DFT results

## NaLiAu₂Pb₂Te₄ [P2, no. 3], -1% uniaxial strain along [100]
DFT (PBEsol) results
remark: without LO-TO splitting
highest phonon wavenumber at q = 0 (without LO–TO splitting): 268 cm^-1

## Mg₃Ga₂O₆ [R3m, no. 160], -0.8% biaxial strain in the (0001) plane
MACE-MPA-0 (machine-learned potential) results
strain energy Es: 1.314 meV per atom
average in-plane stress (σxx + σyy)/2 (tensile > 0): -2.314 GPa

## Pt₅Au [P4/mmm, no. 123]
DFT (PBEsol) results
volume per atom: 15.4 A^3/atom

## Sc3Cu2Zn3 [P-62m], on the lattice of Sc3Pd2Zn3
r2SCAN meta-GGA results
mean density of states in a window of roughly ±0.2 eV centred on EF: 0.820 states/eV per atom

## Hf2OS [P63/mmc], on the lattice of Hf2CS
HSE06 hybrid DFT results
mean density of states in a window of roughly ±0.2 eV centred on EF: 0.640 states/eV per atom

## W3Co [Pm-3n]
HSE06 hybrid DFT results
remark: doubtful: it includes the strain energy of another functional's geometry
ΔEf: 0.24 eV/atom

## NbPdSi [P6̄2m, no. 189]
vdW-DF3-opt2 results
mean density of states in a window of roughly ±0.2 eV centred on EF: 0.852 states/eV per atom

## CdHgZn₃Te₅ [R3m, no. 160]
PET-OMAD-S (machine-learned potential) results
remark: without LO-TO splitting
highest phonon wavenumber at q = 0 (without LO–TO splitting): 193 cm^-1